* WMoO6 [P4/mmm], at 3 GPa: PBEsol average DOS within approximately ±0.2 eV of the Fermi level 0.082 states/eV per atom
* VSn2S5Se [P3m1], -2.4% uniaxial strain along [1-100]: rev-vdW-DF2 average DOS within approximately ±0.2 eV of the Fermi level 0.217 states/eV per atom, spin polarization around the Fermi energy 89.92 %, maximum local spin moment 1.153 Bohr magnetons, E_strain 4.372 meV atom⁻¹, uniaxial stress (+ tensile, − compressive) -2.661 GPa
* Sn2VSe6, two-dimensional (2D) nanosheet: PW91 average DOS within approximately ±0.2 eV of the Fermi level 0.488 states/eV per atom, spin polarization around the Fermi energy 51.84 %, maximum local spin moment 1.061 Bohr magnetons
* TaVS5 [I4mm]: r2SCAN average DOS within approximately ±0.2 eV of the Fermi level 0.565 states/eV per atom
* Au3Ga [Pm-3m]: LDA average DOS within approximately ±0.2 eV of the Fermi level 0.355 states/eV per atom, Fermi velocity averaged over the Fermi surface 9.428 10⁵ m/s, G_VRH 16.86 GPa, isotropic Young's modulus in the Voigt–Reuss–Hill (VRH) scheme 48.91 GPa, C11 174.8 GPa, C12 157.6 GPa
* delta-AuSn [P63/mmc], +3% shear strain between [0001] and [11-20]: r2SCAN average DOS within approximately ±0.2 eV of the Fermi level 0.312 states/eV per atom, Fermi velocity averaged over the Fermi surface 11.73 10⁵ m/s, E_strain 1.517 meV atom⁻¹, shear stress component 0.743 GPa
* Pt2Cu3 [P-3m1]: AM05 (remark: doubtful) average DOS within approximately ±0.2 eV of the Fermi level 0.715 states/eV per atom
* LuAg2In [Fm-3m]: PBE average DOS within approximately ±0.2 eV of the Fermi level 0.358 states/eV per atom, Fermi velocity averaged over the Fermi surface 7.696 10⁵ m/s
* RuNiCuAl [P4mm], +2% uniaxial strain along [001], other dimensions held: PBEsol average DOS within approximately ±0.2 eV of the Fermi level 1.001 states/eV per atom, Fermi velocity averaged over the Fermi surface 2.577 10⁵ m/s, E_strain 3.543 meV atom⁻¹
* Mn2P2S3Te3, two-dimensional (2D) nanosheet, +4% biaxial strain in its plane: PBE average DOS within approximately ±0.2 eV of the Fermi level 0.372 states/eV per atom, spin polarization around the Fermi energy 62.07 %, maximum local spin moment 3.960 Bohr magnetons
* zinc-blende InBi, +2% biaxial strain in the (110) plane: LAK (remark: doubtful) average DOS within approximately ±0.2 eV of the Fermi level 0.047 states/eV per atom
* ScNbPS2 [R3m], -1.5% biaxial strain in the (0001) plane: PBE+D3(BJ) average DOS within approximately ±0.2 eV of the Fermi level 0.414 states/eV per atom, E_strain 4.942 meV atom⁻¹, average of the two in-plane principal stresses (tension taken as positive) -2.793 GPa
* TlBi [Pm-3m], at 1.5 GPa: r2SCAN average DOS within approximately ±0.2 eV of the Fermi level 0.540 states/eV per atom, Fermi velocity averaged over the Fermi surface 11.87 10⁵ m/s
* Re2SeTe3 [P3m1]: LDA average DOS within approximately ±0.2 eV of the Fermi level 1.035 states/eV per atom, maximum local spin moment 0.000 Bohr magnetons
* VGe2Sb [R3m]: PBEsol average DOS within approximately ±0.2 eV of the Fermi level 0.750 states/eV per atom, Fermi velocity averaged over the Fermi surface 2.508 10⁵ m/s
* Ag4SnIn [R3], at 8 GPa: PBE average DOS within approximately ±0.2 eV of the Fermi level 0.262 states/eV per atom
* AuAgAl [R3m], +3.6% shear strain between [0001] and [11-20]: PBE average DOS within approximately ±0.2 eV of the Fermi level 0.267 states/eV per atom, Fermi velocity averaged over the Fermi surface 10.54 10⁵ m/s, E_strain 2.427 meV atom⁻¹, shear stress component 1.289 GPa
* In2GaSb3 [P3m1]: LDA (remark: doubtful) average DOS within approximately ±0.2 eV of the Fermi level 0.033 states/eV per atom
* Cr2VAs2I2 [C2/m], +2.4% uniaxial strain along [001]: PBEsol (remark: doubtful) average DOS within approximately ±0.2 eV of the Fermi level 0.346 states/eV per atom, spin polarization around the Fermi energy 50.61 %
* NbNCl [Pmn2_1]: TPSS average DOS within approximately ±0.2 eV of the Fermi level 0.371 states/eV per atom
* antiperovskite Ti3InC [Pm-3m]: MS2 average DOS within approximately ±0.2 eV of the Fermi level 0.636 states/eV per atom
* Mo2PtAg [Pmm2], -3.6% uniaxial strain along [010], other dimensions held: revPBE average DOS within approximately ±0.2 eV of the Fermi level 0.532 states/eV per atom
* NiCu4Zn5 [P4/mmm], +0.8% biaxial strain in the (001) plane: PBE average DOS within approximately ±0.2 eV of the Fermi level 0.339 states/eV per atom, average of the two in-plane principal stresses (tension taken as positive) 0.712 GPa
* MnNiAl [P6_3/mmc], -1% uniaxial strain along [1-100]: LDA average DOS within approximately ±0.2 eV of the Fermi level 0.699 states/eV per atom, spin polarization around the Fermi energy -38.89 %, maximum local spin moment 2.925 Bohr magnetons
* NbPtS2Se2 [C2/m]: LDA average DOS within approximately ±0.2 eV of the Fermi level 0.595 states/eV per atom
* PdIrGeSi [Pm]: PBEsol average DOS within approximately ±0.2 eV of the Fermi level 0.199 states/eV per atom
* Fe5Pt3Ni2 [P4/mmm], at 5 GPa: PBE average DOS within approximately ±0.2 eV of the Fermi level 0.666 states/eV per atom, spin polarization around the Fermi energy -41.57 %, maximum local spin moment 2.724 Bohr magnetons
* Ni [Im-3m]: PBEsol average DOS within approximately ±0.2 eV of the Fermi level 1.656 states/eV per atom, Fermi velocity averaged over the Fermi surface 2.692 10⁵ m/s, spin polarization around the Fermi energy -60.81 %, maximum local spin moment 0.540 Bohr magnetons [experiment: Ni (fcc, Fm-3m): ordered moment = 0.6 μB (for Ni, 0 K, neutron diffraction)]
* CuIr [P-6m2]: PBEsol (remark: doubtful) average DOS within approximately ±0.2 eV of the Fermi level 1.224 states/eV per atom, unscreened plasma frequency along c 4.482 eV
* ScTaPtZn [P4mm]: LAK average DOS within approximately ±0.2 eV of the Fermi level 0.617 states/eV per atom, Fermi velocity averaged over the Fermi surface 4.208 10⁵ m/s
* FeCoNi2B2 [Fmm2], +2.25% shear strain between [100] and [010]: PBE average DOS within approximately ±0.2 eV of the Fermi level 0.915 states/eV per atom, spin polarization around the Fermi energy -38.84 %, maximum local spin moment 2.058 Bohr magnetons, E_strain 1.495 meV atom⁻¹, shear stress component 2.419 GPa
* Pt4GeSi3 [Pm], -1.5% uniaxial strain along [010]: PBEsol average DOS within approximately ±0.2 eV of the Fermi level 0.235 states/eV per atom, E_strain 1.361 meV atom⁻¹, uniaxial stress (+ tensile, − compressive) -1.932 GPa